{"formula": "β-gallium oxide", "case": "substitutional arsenic on the oxygen site (As_O), 3-coordinate O site, mean O–Ga bond length 1.91 Å, spin-only moments 0 μB (charge +1) and 1 μB (charge 0), charge +1 in a higher-lying local minimum", "xc": "DFT-r2SCAN", "remark": "a lower electronic state was found; one charge is never the lowest (negative U); one vibration describes it poorly; such values missed their lab check", "Huang–Rhys factor in charge state +1, starting from the geometry of charge state 0": 31, "ħω_eff, charge state q = +1, along the +1/0 configuration coordinate [meV]": 42, "ħω_eff, charge state q = 0, along the +1/0 configuration coordinate [meV]": 38}
{"formula": "aqueous cleavage of the Si-O bond of Si(OH)3-OGe(OH)3 (a cluster model of SiGe's oxide) by water (helped by H3PO4)", "case": "1 M etchant, 3 more waters treated explicitly, associative channel", "xc": "ωB97M-V/SMD//B3LYP-D4", "remark": "this method missed its lab check; the change with temperature is unreliable", "Gibbs free energy barrier at 80 °C (largest rise from the reactants or any preceding minimum) [kJ mol⁻¹]": 88.3, "base-10 logarithm of the per-bond Eyring rate in s⁻¹ at 80 °C and an etchant concentration of 1 mol L⁻¹": -0.2, "Gibbs free energy barrier at 160 °C (largest rise from the reactants or any preceding minimum) [kJ mol⁻¹]": 108.0, "base-10 logarithm of the per-bond Eyring rate in s⁻¹ at 160 °C and an etchant concentration of 1 mol L⁻¹": -0.1}